1. SrY₂Zr₆N₉ (space group No. 162): r2SCAN meta-GGA computed VBM–CBM gap 0.00 eV
2. MgBeGa(100) surface (space group No. 62): r2SCAN meta-GGA work function Φ 3.35 eV
3. InPS₄ (space group No. 82): r2SCAN+rVV10 ΔEf -0.49 eV/atom
4. Tl2In3Re5O20 (space group C2/m): r2SCAN meta-GGA net spin moment 0.00 Bohr magnetons per atom
5. Ba₂LuScH₂O₄ (space group No. 139): r2SCAN meta-GGA cell volume per atom 14.7 Å^3/atom
6. RbSc₄Zr₃N₈ (space group No. 10): r2SCAN meta-GGA B0 180 GPa
7. Ta₃W₂Ni₄ (space group No. 123): r2SCAN meta-GGA mean E_vac for a set of vacancies 2.89 eV
8. PdTl₂ (space group No. 139): r2SCAN meta-GGA volumetric mass density 12.33 g/cm³, atomization energy per atom 2.83 eV/atom, density of states at the Fermi level 0.44 per eV per atom
9. KAgSnTe₂ (space group No. 62): r2SCAN+rVV10 volumetric mass density 5.54 g/cm³, energy above the lowest-energy combination of other phases 22 meV per atom, atomization energy per atom 3.03 eV/atom
10. Sc₃V₁₁C₁₂ (space group No. 12): r2SCAN meta-GGA B0 237 GPa
11. Ti3VO4 (space group Pm-3n): r2SCAN meta-GGA max. atomic moment 0.46 μ_B, magnetization 0.07 T, absolute value of the spin polarization at EF 46 %
12. Pt₄Ga₃Ge₄ (space group No. 186): r2SCAN meta-GGA net spin moment 0.00 Bohr magnetons per atom
13. Cs₂NiTe₂S (space group No. 2): r2SCAN+rVV10 shear modulus G 10 GPa, Young's modulus 25 GPa
14. TaNb₃₈O₄₀(210) surface (space group No. 75): r2SCAN meta-GGA specific surface energy 2.15 J m-2
15. NdPa₂O₆ (space group No. 164): r2SCAN meta-GGA (remark: 4f moments left out) net spin moment 0.00 Bohr magnetons per atom
16. Ag₂InO₂ (space group No. 166): r2SCAN meta-GGA cell volume per atom 14.2 Å^3/atom